Calculated properties

formula & system & theory & remark & Hill bulk modulus [GPa] & Hill shear modulus [GPa] \\
\hline
ZrO₂ (polar orthorhombic, Pca2_1) co-doped with La on 3.12% and Y on 3.12% of cation sites, with charge-compensating vacancies on 1.56% of the O sublattice & zero pressure, one Zr₃₀LaYO₆₃ SQS & HSE06 hybrid DFT & not checked against measurements & 197 & 100 \\
Hf₀.₅Zr₀.₅O₂ (polar orthorhombic, Pca2_1) co-doped with Gd on 12.5% and Ce on 6.25% of cation sites, with charge-compensating vacancies on 3.12% of the O sublattice & zero pressure, one Hf₁₃Zr₁₃Gd₄Ce₂O₆₂ SQS & r2SCAN+rVV10 & not checked against measurements; the polar phase is strongly distorted; a more distorted form of the stress-free polar phase is lower & 212 & 82 \\
polar orthorhombic (Pca21) ZrO2 with Sn on 3.12% of the cation sites and uncompensated vacancies on 3.12% of the O sites & stress-free, one quasi-random Zr31SnO62 cell & r2SCAN meta-GGA & not checked against measurements & 186 & 96 \\
Ce-substituted polar orthorhombic ZrO₂ (12.5% of cation sites) with plane-by-plane dopant filling of adjacent cation planes normal to the Pca2_1 c axis & unstrained Zr₂₈Ce₄O₆₄ supercell & HSE06 hybrid DFT & not checked against measurements & 203 & 98 \\
P42/nmc-phase ZrO₂ whose cation sites are 12.5% Nb and whose anion sites are 6.25% N & zero pressure, one Zr₂₈Nb₄O₆₀N₄ SQS & r2SCAN+rVV10 & not checked against measurements & 185 & 60 \\
P21/c HfO₂ with 3.12% of the cations replaced by C & zero pressure, one Hf₃₁CO₆₄ SQS & r2SCAN+rVV10 & not checked against measurements & 203 & 99 \\
polar Pca2₁ phase of Hf₀.₅Zr₀.₅O₂ with 9.38 cat.% Si & zero pressure, one Zr₁₅Hf₁₄Si₃O₆₄ SQS & DFT (PBEsol) & not checked against measurements; uncertain, as one strain is very soft & 151 & 74 \\
strontium-doped tetragonal Hf₀.₇₅Zr₀.₂₅O₂ (space group P42/nmc) with Sr on 3.12% of its cation sites and compensating vacancies on 1.56% of its O sites & zero pressure, one Hf₂₃Zr₈SrO₆₃ SQS & r2SCAN+rVV10 & not checked against measurements; the tetragonal cell is distorted, and is tetragonal only on average & 220 & 89 \\
Pca2_1 Hf₀.₅Zr₀.₅O₂:Si with 6.25% Si on the cation sublattice and 1.56% uncompensated O vacancies on the O sublattice & zero pressure, one Hf₁₅Zr₁₅Si₂O₆₃ SQS & HSE06 hybrid DFT & not checked against measurements; the polar phase is strongly distorted; uncertain, as one strain is very soft & 150 & 51 \\
tetragonal Hf₀.₅Zr₀.₅O₂ (P42/nmc) whose cation sites are 12.5% La and 6.25% Ce and whose O sites are 3.12% vacant for charge compensation & zero pressure, one Hf₁₃Zr₁₃La₄Ce₂O₆₂ SQS & r2SCAN+rVV10 & not checked against measurements; the tetragonal cell is distorted, and is tetragonal only on average & 198 & 77 \\
polar orthorhombic (Pca21) ZrO2 with uncompensated vacancies on 3.12% of the O sites & stress-free, Zr32O62 cell & DFT-LDA & not checked against measurements & 212 & 106 \\
polar orthorhombic ZrO₂ (space group Pca2_1) with 12.5% of the cations replaced by Sc and 12.5% by Ta & zero pressure, one Zr₂₄Sc₄Ta₄O₆₄ SQS & r2SCAN meta-GGA & not checked against measurements & 192 & 104 \\